r2SCAN predicts that TiZn2Si (space group P4/mmm) has a formation enthalpy of -0.33 eV/atom.